α-quartz silica, V_Si defect, charge -1, spin 1/2, about C1 symmetry, nucleus: O with 2 Si at 1.61 Å, 2.5 Å from the atom with the most spin; HSE06 hybrid DFT (remark: this charge is never the stable one); isotropic part of the ¹⁷O hyperfine tensor: -19.1 MHz; electron–nuclear dipolar coupling constant T for ¹⁷O (A∥ = A_iso + 2T): -7.79 MHz; oxygen-17 quadrupole coupling constant (QCC): -5.51 MHz; η_EFG: 0.04; N↑ − N↓ in the atom's Voronoi cell: 0.041 electrons; net s-electron spin within the atom's projector augmented-wave sphere: 0.003 electrons
monoclinic hafnia, Ti_Hf defect, charge +1, spin 1/2, about C1 symmetry, nucleus: O with 1 Ti at 2.07 Å and 2 Hf at 2.23 to 2.27 Å, with the most spin; PBEsol on HSE06 geometries; isotropic part of the ¹⁷O hyperfine tensor: -19.5 MHz; electron–nuclear dipolar coupling constant T for ¹⁷O (A∥ = A_iso + 2T): -72.0 MHz; oxygen-17 quadrupole coupling constant (QCC): -6.92 MHz; N↑ − N↓ in the atom's Voronoi cell: 0.494 electrons